Calculations on an isolated Ir⁰–Tl⁰ atom pair (lowest electronic state found, interaction energy divided by the bare nuclear Coulomb repulsion) with scalar-relativistic r2SCAN (remark: not checked against measurements) yield a screening function (0.45 Å apart) of 0.0408, a screening function (0.5 Å apart) of 0.0315, a screening function (0.6 Å apart) of 0.0196, a screening function (0.7 Å apart) of 0.0128, a screening function (0.8 Å apart) of 0.00855 and a screening function (0.9 Å apart) of 0.00581.
With scalar-relativistic r2SCAN, we obtain for an isolated Ca⁰–Os⁰ atom pair (lowest electronic state found, interaction energy divided by the bare nuclear Coulomb repulsion) (remark: not checked against measurements) a screening function (0.7 Å apart) of 0.0206, a screening function (0.8 Å apart) of 0.0137 and a screening function (0.9 Å apart) of 0.00918.
Calculations on an isolated Ne⁰–Ba⁰ atom pair (lowest electronic state found, interaction energy divided by the bare nuclear Coulomb repulsion) with scalar-relativistic r2SCAN (remark: not checked against measurements) yield a screening function (2 Å apart) of 0.000555, a screening function (2.2 Å apart) of 0.000281, a screening function (2.4 Å apart) of 0.000147, a screening function (2.6 Å apart) of 8.59e-05, a screening function (2.8 Å apart) of 5.94e-05 and a screening function (3 Å apart) of 4.74e-05.
Calculations on an isolated Se⁰–Ag⁰ atom pair (lowest electronic state found, interaction energy divided by the bare nuclear Coulomb repulsion) with scalar-relativistic r2SCAN (remark: not checked against measurements) yield a screening function (0.3 Å apart) of 0.127, a screening function (0.35 Å apart) of 0.0996, a screening function (0.4 Å apart) of 0.0804, a screening function (0.45 Å apart) of 0.0643, a screening function (0.5 Å apart) of 0.0509 and a screening function (0.6 Å apart) of 0.0334.